DFT results

crystal	symmetry	functional	shear modulus (Hill average) [GPa]	Young's modulus (Hill average) [GPa]	Poisson's ratio (Hill average)	Vickers hardness (empirical estimate) [GPa]	longitudinal speed of sound in a polycrystal [km/s]	transverse speed of sound in a polycrystal [km/s]
triclinic In3As2Sb	P1, no. 1	PET-OMat-S+D3(BJ) (machine-learned potential)	21.97	57.39	0.306	3.318	3.760	1.988